Simulation summary

HLE17 predicts that HfPdCuGa (space group F-43m) has an electronic DOS in a window of about ±0.2 eV centered on the Fermi energy of 0.346 states/eV per atom and an avg. Fermi velocity v_F of 4.975 10⁵ m/s.
GGA-PBEsol predicts that the (110) surface of CaMgAgGa (space group F-43m) (9.8 Å film) (remark: doubtful) has an electronic DOS in a window of about ±0.2 eV centered on the Fermi energy of 0.398 states/eV per atom.
GGA-PBEsol predicts that the TaV4Mo5(110) surface (space group No. 123) (8.7 Å film) (remark: doubtful) has an electronic DOS in a window of about ±0.2 eV centered on the Fermi energy of 0.871 states/eV per atom.
r²SCAN gives a (10-10) film of Ba2LaAg6 (about 7 Å thick ({11-20} on the underlying hexagonal axes), with Cd for the outermost Ag) (remark: doubtful) an electronic DOS in a window of about ±0.2 eV centered on the Fermi energy of 0.917 states/eV per atom.
r2SCAN+D3(BJ)-ATM predicts that AuCuZn2 (space group No. 59) has an electronic DOS in a window of about ±0.2 eV centered on the Fermi energy of 0.261 states/eV per atom.
r²SCAN gives the (100) surface of MgHfZn (space group P4/nmm) (4.8 Å film) an electronic DOS in a window of about ±0.2 eV centered on the Fermi energy of 0.285 states/eV per atom.
r²SCAN predicts that the (100) surface of Zr2Co2Al (space group P4/mbm) (10.3 Å film) has an electronic DOS in a window of about ±0.2 eV centered on the Fermi energy of 0.789 states/eV per atom.
BEEF-vdW gives the (0001) surface of Ag8Cu (space group P-31m) (20.8 Å film) an electronic DOS in a window of about ±0.2 eV centered on the Fermi energy of 0.278 states/eV per atom.
r²SCAN predicts that CoNi5 (space group P4/mmm) has an electronic DOS in a window of about ±0.2 eV centered on the Fermi energy of 1.082 states/eV per atom, a spin polarization near E_F of -73.67 % and a maximum local spin moment of 1.916 Bohr magnetons.
r2SCAN+SOC predicts that the (10-10) surface of PdPtSb2 (space group P-3m1) (7.1 Å film) has an electronic DOS in a window of about ±0.2 eV centered on the Fermi energy of 0.667 states/eV per atom.
r²SCAN predicts that the (100) surface of Fe2PdNi (space group I4/mmm) (9.0 Å film) has an electronic DOS in a window of about ±0.2 eV centered on the Fermi energy of 0.698 states/eV per atom, a spin polarization near E_F of -57.05 % and a maximum local spin moment of 3.326 Bohr magnetons.
HSE12 predicts that the Zr2PdAl2(100) surface (space group No. 127) (19.4 Å film) has an electronic DOS in a window of about ±0.2 eV centered on the Fermi energy of 0.205 states/eV per atom.
MS1 gives the NbCo4Al5(110) surface (space group No. 123) (8.0 Å film) an electronic DOS in a window of about ±0.2 eV centered on the Fermi energy of 0.655 states/eV per atom.
LDA gives the CaMgSb(100) surface (space group No. 139) (6.6 Å film) an electronic DOS in a window of about ±0.2 eV centered on the Fermi energy of 0.450 states/eV per atom.
GGA-PBEsol gives Cu2GeSe2Te (space group No. 44) an electronic DOS in a window of about ±0.2 eV centered on the Fermi energy of 0.086 states/eV per atom.
GGA-PBEsol predicts that the Ti2NbSn(110) surface (space group No. 40) (6.4 Å film) has an electronic DOS in a window of about ±0.2 eV centered on the Fermi energy of 1.282 states/eV per atom.
optB88-vdW gives the TaSn2(101) surface (space group No. 140) (4.3 Å film) (remark: doubtful: the cells may differ in a second way, such as a distortion that only some of them made, so their differences needn't come from the stated change) an electronic DOS in a window of about ±0.2 eV centered on the Fermi energy of 0.788 states/eV per atom.
GGA-PBEsol gives a (001) surface slab of WCr (about 13 Å thick ({110} on the underlying cubic axes), with Ti for the outermost Cr) an electronic DOS in a window of about ±0.2 eV centered on the Fermi energy of 0.764 states/eV per atom.
HSE gives MnFe2Ni2 (space group No. 166) an electronic DOS in a window of about ±0.2 eV centered on the Fermi energy of 0.260 states/eV per atom, a spin polarization near E_F of -7.66 % and a maximum local spin moment of 4.031 Bohr magnetons.
GGA-PBEsol predicts that the Ca3IrAl3Si2(10-10) surface (space group No. 189) (11.8 Å film) has an electronic DOS in a window of about ±0.2 eV centered on the Fermi energy of 0.613 states/eV per atom.
LDA predicts that the Sc6IrAs2(10-10) surface (space group No. 189) (12.6 Å film) has an electronic DOS in a window of about ±0.2 eV centered on the Fermi energy of 1.180 states/eV per atom.
LDA gives the (11-20) surface of Ge9C (space group R3m) (7.8 Å film) an electronic DOS in a window of about ±0.2 eV centered on the Fermi energy of 0.243 states/eV per atom.
r2SCAN+D3(BJ) predicts that the Cu8P(100) surface (space group No. 139) (3.8 Å film) has an electronic DOS in a window of about ±0.2 eV centered on the Fermi energy of 0.420 states/eV per atom.
r²SCAN predicts that a (11-20) surface slab of BaSrCu2Si2 (about 8 Å thick, with Cs for the outermost Ba) has an electronic DOS in a window of about ±0.2 eV centered on the Fermi energy of 0.802 states/eV per atom.
EV93 gives Au4Cu (space group I4/mmm) an electronic DOS in a window of about ±0.2 eV centered on the Fermi energy of 0.273 states/eV per atom.
LDA gives a (001) surface slab of MoRu6 (about 12 Å thick ({210} on the underlying cubic axes)) an electronic DOS in a window of about ±0.2 eV centered on the Fermi energy of 1.165 states/eV per atom.
r²SCAN gives the Cu3Au-type TiIr3(311) surface (3.5 Å film) an electronic DOS in a window of about ±0.2 eV centered on the Fermi energy of 1.240 states/eV per atom.
vdW-DF gives Sc2Fe2CSn2 (space group C2/m) an electronic DOS in a window of about ±0.2 eV centered on the Fermi energy of 0.612 states/eV per atom, a spin polarization near E_F of 1.77 % and a maximum local spin moment of 2.278 Bohr magnetons.
GGA-PBEsol predicts that a (110) surface slab of Zr2MnRh (about 11 Å thick, with Ti for the outermost Mn) has an electronic DOS in a window of about ±0.2 eV centered on the Fermi energy of 0.945 states/eV per atom, a spin polarization near E_F of 15.30 % and a maximum local spin moment of 0.768 Bohr magnetons.
GGA-PBEsol predicts that LaYNiCu (space group No. 38) has an electronic DOS in a window of about ±0.2 eV centered on the Fermi energy of 0.847 states/eV per atom.
r²SCAN predicts that the Ru3CuAl2(10-10) surface (space group No. 164) (3.6 Å film) has an electronic DOS in a window of about ±0.2 eV centered on the Fermi energy of 1.182 states/eV per atom.
r²SCAN predicts that a (100) slab of Pu (plutonium) (space group No. 70) (9.6 Å film) has an electronic DOS in a window of about ±0.2 eV centered on the Fermi energy of 2.624 states/eV per atom.